DFT results

trigonal TaWMoP3 (P3m1), (11-20) facet, thickness t = 8.1 Å / DFT (r2SCAN) (remark: doubtful: it includes the strain energy of another functional's geometry) / γ_surf: 2.57 J m-2